DFT results

Sr3Au3Ge2 [Cmcm] / r²SCAN / hyperbolic window width 0.00 eV / average imaginary part of the interband relative permittivity (800–2500 nm) 30
Ca2Au4ZnSi3 [P-4m2] / r²SCAN / hyperbolic window width 0.00 eV / average imaginary part of the interband relative permittivity (800–2500 nm) 26
BaPtGa4 [Cmcm] / r²SCAN / hyperbolic window width 0.00 eV / average imaginary part of the interband relative permittivity (800–2500 nm) 52
Mg3HfPt4 [Pmma] / r²SCAN / hyperbolic window width 0.00 eV / average imaginary part of the interband relative permittivity (800–2500 nm) 44
LaCu2Zn [Pnma] / r²SCAN / hyperbolic window width 0.00 eV / average imaginary part of the interband relative permittivity (800–2500 nm) 41
Y2NiAg [Amm2] / r²SCAN / hyperbolic window width 0.00 eV / average imaginary part of the interband relative permittivity (800–2500 nm) 37
TaNb5 [Cmmm] / r²SCAN / hyperbolic window width 0.00 eV / average imaginary part of the interband relative permittivity (800–2500 nm) 9.7
La6P2SeS3 [C2/m] / r2SCAN+rVV10 / hyperbolic window width 0.00 eV / average imaginary part of the interband relative permittivity (800–2500 nm) 3.0
SrPtAuGa2 [P4/nmm] / r²SCAN / hyperbolic window width 0.00 eV / average imaginary part of the interband relative permittivity (800–2500 nm) 42
La2Rh4PtGe3 [P-4m2] / r²SCAN / hyperbolic window width 0.00 eV / average imaginary part of the interband relative permittivity (800–2500 nm) 39
IrIBr6 [C2/m] / r2SCAN+rVV10 / hyperbolic window width 0.42 eV / average imaginary part of the interband relative permittivity (800–2500 nm) 4.0
Sc2NiSn [P21/m] / r²SCAN / hyperbolic window width 0.00 eV / average imaginary part of the interband relative permittivity (800–2500 nm) 35
CaYPtAu [Amm2] / r²SCAN / hyperbolic window width 0.00 eV / average imaginary part of the interband relative permittivity (800–2500 nm) 33
Pt2RhTe6 [P-31m] / r2SCAN+rVV10 / hyperbolic window width 0.00 eV / average imaginary part of the interband relative permittivity (800–2500 nm) 31
La5AuGa4 [P4/mmm] / r²SCAN / hyperbolic window width 0.00 eV / average imaginary part of the interband relative permittivity (800–2500 nm) 43
Sc2HfIr [Cmcm] / r²SCAN / hyperbolic window width 0.00 eV / average imaginary part of the interband relative permittivity (800–2500 nm) 37
La2YO3 [P-3m1] / r²SCAN / hyperbolic window width 0.00 eV / average imaginary part of the interband relative permittivity (800–2500 nm) 31
MgPt2Ga [I4/mmm] / r²SCAN / hyperbolic window width 0.00 eV / average imaginary part of the interband relative permittivity (800–2500 nm) 20
Y3Pd2Ga7 [Cmmm] / r²SCAN / hyperbolic window width 0.00 eV / average imaginary part of the interband relative permittivity (800–2500 nm) 42
RhPt3B [Immm] / r²SCAN / hyperbolic window width 0.00 eV / average imaginary part of the interband relative permittivity (800–2500 nm) 52
ScAl2 [P63/mmc] / r²SCAN / hyperbolic window width 0.00 eV / average imaginary part of the interband relative permittivity (800–2500 nm) 36
CaAg3Sn3 [R-3] / r²SCAN / hyperbolic window width 0.00 eV / average imaginary part of the interband relative permittivity (800–2500 nm) 52
BaRh6Ga12 [R-3m] / r²SCAN / hyperbolic window width 0.00 eV / average imaginary part of the interband relative permittivity (800–2500 nm) 34
Y3In [P63/mmc] / r²SCAN / hyperbolic window width 0.00 eV / average imaginary part of the interband relative permittivity (800–2500 nm) 29
Mg5PdIn6 [Immm] / r²SCAN / hyperbolic window width 0.00 eV / average imaginary part of the interband relative permittivity (800–2500 nm) 41
Sr2MgAg4Al3 [P-4m2] / r²SCAN / hyperbolic window width 0.00 eV / average imaginary part of the interband relative permittivity (800–2500 nm) 32
Ca2Ni3RhSi4 [P-4m2] / r²SCAN / hyperbolic window width 0.00 eV / average imaginary part of the interband relative permittivity (800–2500 nm) 42
Y3Mg3Rh2Pt [P-62m] / r²SCAN / hyperbolic window width 0.00 eV / average imaginary part of the interband relative permittivity (800–2500 nm) 43
HfInH [P-6m2] / r²SCAN / hyperbolic window width 0.00 eV / average imaginary part of the interband relative permittivity (800–2500 nm) 12
Ag2Sb3S6 [C2/m] / r²SCAN / hyperbolic window width 0.02 eV / average imaginary part of the interband relative permittivity (800–2500 nm) 3.8
ordered Ba0.5Sr0.5Mg5 [Pmmm] / r²SCAN / hyperbolic window width 0.00 eV / average imaginary part of the interband relative permittivity (800–2500 nm) 36
Ca2Au7Al3 [P2/m] / r²SCAN / hyperbolic window width 0.00 eV / average imaginary part of the interband relative permittivity (800–2500 nm) 43